Task: estimate the r2SCAN+rVV10 result for C3H6NNaO4 [P2_1/c, No. 14].
Answer: exfoliation energy per unit area 14.1 meV/Å², exfoliation energy 9 meV/atom, single-layer ionization energy (IE) 6.17 eV and monolayer EA 2.26 eV